Computed values

[DFT-r2SCAN] Hg2BeTe3 (space group Cmc21): hole mass (harmonic mean over directions) = 0.171 m_e, median energy of the optical transitions = 3.404 eV
[DFT-HSE06] Ba2YInAg2S2Se4 (space group C2/m), -0.75% uniaxial strain along [100]: lattice constant a = 13.77 Å, lattice constant b = 4.206 Å, lattice constant c = 10.61 Å, density = 5.806 g/cm³, mean distance to the nearest neighbour = 2.715 Å, shortest distance from S to its first shell of neighbours = 2.541 Å
[GAM] NaC2N3 (space group Pnma), on the lattice of AgC2N3: calculated band gap = 4.14 eV
[DFT-r2SCAN] PdNiCo6 (space group Pm): volume = 11.3 Å³/atom
[OFR2] RuIrO4 (space group Cmmm): density of states within about 0.2 eV of the Fermi level = 0.451 states/eV per atom
[PBEsol+DMFT] V2Sn3S6Se4 (space group P3m1), +3% uniaxial strain along [11-20], other dimensions held: calculated band gap = 0.00 eV
[DFT-r2SCAN] Ga3Zn4MnY2 (space group P-4m2): density = 6.471 g/cm³, mean distance to the nearest neighbour = 2.595 Å, lattice constant a = 4.087 Å, lattice constant c = 10.80 Å, mean distance from the Mn site to its 4 nearest neighbours = 2.550 Å
[DFT-r2SCAN] Al2RhFe (space group P4/mmm): net magnetic moment = 0.09 μB/atom